We ran DFT-PBEsol on the (110) surface of CrIr5 [Amm2] (d_slab = 4.6 Å) (remark: doubtful) and found that its total magnetic moment per atom is 0.04 μB per atom.
When the (110) surface of NiAlS2 [I-42d] (d_slab = 5.5 Å) is calculated with DFT-r2SCAN, the total magnetic moment per atom is 0.25 μB per atom.
When the (11-20) surface of CsCrSe2 [R-3m] (d_slab = 5.8 Å) is calculated with DFT-PBEsol, the total magnetic moment per atom is 0.54 μB per atom.
When the (110) surface of K2VBr6 [C2/m] (11.7 Å film) is calculated with DFT-PBEsol, the total magnetic moment per atom is 0.11 μB per atom.